{"compound": "(110)-oriented B1 ScS surface", "system": "5.5 Å thick film", "method": "DFT (r2SCAN)", "mean NN distance [Å]": 2.532, "film thickness measured between the outermost atomic centers [Å]": 3.794, "separation of the closest pair of atoms [Å]": 2.445}